First-principles data

[r2SCAN with HSE06's shift] a-In0.56Ga0.29Zn0.1W0.05O1.53 (remark: a learned potential made the glass): calculated E_g (Tauc) = 2.63 eV, real part of the refractive index at 633 nm = 2.066
[r2SCAN meta-GGA] amorphous hafnium yttrium strontium oxynitride (Y/(Hf+Y+Sr) = 0.36, Sr/(Hf+Y+Sr) = 0.1, N/(N+O) = 0.2) (remark: a learned potential made the glass): static k value = 19.4
[r2SCAN+rVV10] amorphous Sn75Ga20Zn5 oxide (remark: a learned potential made the glass): density ρ = 6.385 g cm⁻³, modulus of elasticity in tension = 131 GPa, mean coordination of the cations = 5.61, bond length (mean) = 2.038 Å, energy of formation from the elements = -1.78 eV atom⁻¹
[r2SCAN meta-GGA] amorphous Ge25Sb10Se65 (remark: a learned potential made the glass): static k value = 10.7